Simulation summary

compound & space group & system & functional & result \\
\hline
Co2PtAl3 & Cmmm & - & r2SCAN & D(E) averaged from about 0.2 eV below to about 0.2 eV above EF 0.358 states/eV per atom \\
ordered CdS0.25Se0.5Te0.25 & Pmm2 & under 2 GPa & HSE06@PBE & calculated minimum direct band gap 1.144 eV \\